Simulation summary

Crystal & Symmetry & Method & Remark & Energy relative to the composition-weighted average of CsKBrI and CsKClI in their R3m forms [meV per atom] \\
\hline
Cs3K3BrCl2I3 & Cm, No. 8 & hybrid DFT (HSE06) & doubtful: it includes the strain energy of another functional's geometry & 0.978 \\